Computed values

Crystal, Space group, Method, Result
Fe8CN, Fm-3m, GGA-PBE, D(E) averaged from about 0.4 eV below to about 0.4 eV above EF 1.070 states/eV per atom; degree of spin polarisation around EF -37.08 %; largest on-site spin moment 3.030 μB
SnMoSeS₃, Pm, LDA, D(E) averaged from about 0.4 eV below to about 0.4 eV above EF 0.321 states/eV per atom